Simulation summary

Sr₃Ge₂O₇ in I4/mmm by TASK → hole effective mass (harmonic mean over directions) 1.500 m0
AlAsO₄ in Cmcm by r2SCAN (remark: doubtful) → hole effective mass (harmonic mean over directions) 2.722 m0
SrZn₂PbTe₄ in P2/m by TASK (remark: doubtful: the gap is so narrow that the bands may be inverted) → hole effective mass (harmonic mean over directions) 0.254 m0
titanite-type CaGe2O5 in C2/c, at 12 GPa by MVS → hole effective mass (harmonic mean over directions) 2.611 m0